At the r²SCAN+rVV10 level, TiF4 on clean CoSi2(111) with a Si-Co-Si trilayer termination (molecular adsorption, coverage 0.91 nm⁻²) shows a length of the shortest adsorbate-to-surface Ti-Co bond of 2.45 Å, a length of the shortest adsorbate-to-surface F-Si bond of 1.75 Å and a largest Ti-F bond length change, adsorbed minus free molecule of 0.294 Å.